1. TiAlN2 in I41/amd, I trapped at a vacancy of Ti, I next to 6 N and 3 Ti, one Al atom moved from its own site to a site of Ti: r2SCAN shortest iodine-nitrogen distance 2.07 angstrom, shortest iodine-titanium distance 2.47 angstrom, d(I–V_Al) with the vacancy at the nearest ideal Al site 0.52 angstrom
2. wurtzite CdSe (P6₃mc) with an In-for-Cd substitution of 6.25%, 1.1×10²¹ per cm³, neutral dopant repeated periodically, cell clamped at the dopant-free r2SCAN+rVV10 lattice, SO coupling ignored: LAK on r2SCAN geometries (remark: not checked against measurements) Fermi level position above the CBM (pristine host, same electron density, compensating jellium) 1.422 eV